First-principles data

According to DFT (PBEsol), amorphous solid W$_{45}$Si$_{30}$C$_{25}$ (formed by rapid cooling of the melt) (remark: some light atoms bonded to each other; not fully relaxed; a learned potential made the glass) has a typical nearest-neighbour C–C separation of 2.77 Å, a typical d(C–nearest Si) of 2.19 Å, a typical d(C–nearest W) of 2.07 Å, a typical nearest-neighbour Si–Si separation of 2.49 Å, a typical d(Si–nearest W) of 2.51 Å and a typical nearest-neighbour W–W separation of 2.77 Å.